DFT results

Formula, Space group, Case, Functional, Surface energy σ [J m⁻²]
BaZnInGa2, Imm2, "(010) surface, 11.3 Å film", DFT (r2SCAN), 0.7